Simulation summary

With DFT-r2SCAN, we obtain for NbSiAs (No. 129) (r2SCAN structure) a ⟨v_F⟩ of 4.59 ×10⁵ m/s. With DFT-r2SCAN, we obtain for NbPt3 (Pmmn) (r2SCAN structure, axes a < c < b) a ⟨v_F⟩ of 4.32 ×10⁵ m/s. With LAK, we obtain for β-Ni3Sb (r2SCAN structure) (remark: the lattice has imaginary phonons at 295 K in one or more functionals) a ⟨v_F⟩ of 5.79 ×10⁵ m/s. With r2SCAN + SOC, we obtain for Nb5Si3B (No. 193) (r2SCAN structure) a ⟨v_F⟩ of 4.01 ×10⁵ m/s. Calculations on LaPtGe (No. 109) (r2SCAN structure) with DFT-HSE06 yield a ⟨v_F⟩ of 5.14 ×10⁵ m/s. With LAK, we obtain for Hf5GaSn3 (No. 193) (r2SCAN structure) a ⟨v_F⟩ of 4.29 ×10⁵ m/s. With DFT-PBEsol, we obtain for Ba2Pd (No. 62) (r2SCAN structure, axes b < a < c) a ⟨v_F⟩ of 3.04 ×10⁵ m/s. With DFT-HSE06, we obtain for Y3SnC (No. 221) (r2SCAN structure) a ⟨v_F⟩ of 5.05 ×10⁵ m/s. With LAK, we obtain for TiS (P-6m2) (r2SCAN structure) a ⟨v_F⟩ of 3.14 ×10⁵ m/s. Calculations on La4RuCd (No. 216) (r2SCAN structure) with r2SCAN + SOC yield a ⟨v_F⟩ of 1.58 ×10⁵ m/s. Calculations on L10 PtZn (No. 123) (r2SCAN structure) with LAK yield a ⟨v_F⟩ of 12.9 ×10⁵ m/s. Calculations on LuB2C (No. 55) (r2SCAN structure, axes c < a < b) with DFT-r2SCAN yield a ⟨v_F⟩ of 6.44 ×10⁵ m/s.